Simulation summary

According to HSE06, defect complex of N_O and H near the interface of amorphous SiO$_2$ on amorphous InGaZnO$_4$ (in the amorphous InGaZnO$_4$, 1.3 Å away from interface 1) (remark: one site in one model; not checked against measurements) has an E$_b$ (positive if bound) vs. interstitial H 6.0 Å into amorphous InGaZnO$_4$, E$_F$ at the conduction band minimum of amorphous InGaZnO$_4$ of 1.32 eV.